Simulation summary

Within DFT-PBEsol, ordered In0.5Ga0.5P0.5Sb0.5 [R3m, rhombohedral] ((0001) biaxial strain, ε = +0.75%) is found to have a strain energy E_s of 1.121 meV/atom and an average in-plane stress (tensile positive) of 0.942 GPa.
CaPbTi2O6 [P4/mmm, tetragonal] was studied in DFT-PBE, where its calculated band-gap energy equals 1.94 eV.